Compound, System, Theory, Remark, Computed change in the band gap on doping (between the host-like band edges) [eV]
3C polytype of SiC (F-43m) in which phosphorus substitutes for 1.56% of the silicon atoms (7.6×10²⁰ dopants per cm³), "periodic dopants in charge state q = 0, undoped lattice parameters from r2SCAN, w/o SOC", TASK on r²SCAN geometries, the same calculation in HSE06 missed its lab check, -0.031
"1.85 at.% As-substituted Si (Fd-3m, impurity density 9.2×10²⁰ cm⁻³)", "periodic dopants in charge state q = 0, undoped lattice parameters from r2SCAN, w/o SOC", HSE06 on r²SCAN geometries, this method missed its lab check, -0.029
2H-WS₂ (P63/mmc) with a substitutional Nb_W density of 5.7×10²⁰ cm⁻³ (3.12% of the W sublattice), "layered bulk crystal, periodic neutral dopants, pristine r2SCAN+rVV10 cell, no SOC", r²SCAN on r²SCAN+rVV10 geometries, the same calculation in HSE06 missed its lab check, -0.034
2H-MoS2 (P63/mmc) with Re on 12.5% of the Mo sites (2.3×10²¹ cm⁻³), "bulk layered crystal, periodic array of neutral dopants, at the undoped r2SCAN+rVV10 lattice, no spin-orbit coupling", HSE06 on r²SCAN+rVV10 geometries, this method missed its lab check, -0.071
R3m InGaZnO₄ with 11.1% of the Ga atoms replaced by Tl (1.4×10²¹ cm⁻³), "Ga/Zn layer-ordered crystal, periodic neutral dopants, pristine r2SCAN cell, no SOC", HSE06 on r²SCAN geometries, this method missed its lab check, -0.199
"0.781 at.% In-substituted Ge (Fd-3m, impurity density 3.4×10²⁰ cm⁻³)", "neutral dopants in a periodic supercell, undoped r2SCAN lattice parameters, without SOC, CBM taken at L", TASK on r²SCAN geometries, the same calculation in HSE06 missed its lab check; the band edge that is followed isn't the host's outermost in this method, -0.059
F-43m GaAs host with magnesium incorporated at 3.12% of the gallium lattice positions (6.9×10²⁰ cm⁻³), "periodic dopants in charge state q = 0, undoped lattice parameters from r2SCAN, w/o SOC", TASK on r²SCAN geometries, the same calculation in HSE06 missed its lab check, 0.009
In-site-doped In₂O₃ (Ia-3) with [Si]/([Si] + [In]) = 3.12% (9.5×10²⁰ cm⁻³), "r2SCAN cell dimensions of the dopant-free crystal, periodic neutral dopants on 6-coordinate sites with O ligands, local point group -3, spin-orbit effects excluded", TASK on r²SCAN geometries, "the same calculation in HSE06 missed its lab check; another form is close in energy, and other methods may prefer it", -0.127
InAs (F-43m) with Be on 3.7% of the In sites (6.6×10²⁰ cm⁻³), "periodic array of neutral dopants, at the undoped r2SCAN+rVV10 lattice, no spin-orbit coupling", TASK on r²SCAN geometries, the same calculation in HSE06 missed its lab check, 0.044
P-4m2 phase of Si₃Ge with antimony substituted for 2.08% of its silicon atoms (7.5×10²⁰ dopants per cm³), "ordered alloy, periodic array of neutral dopants, site beside 2 Si and 2 Ge, at the undoped r2SCAN lattice, site symmetry mm2, no spin-orbit coupling", DFT (r2SCAN), "the same calculation in HSE06 missed its lab check; another form is close in energy, and other methods may prefer it", -0.009
β-Ga2O3 (C2/m) with Al on 4.17% of the Ga sites (1.6×10²¹ cm⁻³), "periodic array of neutral dopants, site beside 6 O, at the undoped r2SCAN lattice, site symmetry m, no spin-orbit coupling", DFT (r2SCAN), "the same calculation in HSE06 missed its lab check; another form is close in energy, and other methods may prefer it", 0.026
Ge (Fd-3m) with Te on 1.85% of the Ge sites (8.1×10²⁰ cm⁻³), "periodic array of neutral dopants, at the undoped r2SCAN lattice, no spin-orbit coupling, conduction band edge taken at L", DFT (r2SCAN), the same calculation in HSE06 missed its lab check; the band edge that is followed isn't the host's outermost in this method, -0.052